wurtzite aluminum nitride (P6₃mc, #186), Zr_Al–Ti_Al complex, charge +1, spin 1/2, about Cs symmetry; DD-PBE0 on HSE06 geometries; total spin population on the Al atoms: 0.05 electrons; total spin population on the N atoms: 0.10 electrons; total spin population on the Ti atoms: 0.80 electrons; total spin population on the Zr atoms: 0.05 electrons
α-Al2O3 (R-3c), Ta on Al's site, charge -1, spin 3/2, about C3 symmetry; r2SCAN on HSE06 geometries; total spin population on the Al atoms: 0.14 electrons; total spin population on the O atoms: 0.82 electrons; total spin population on the Ta atoms: 2.04 electrons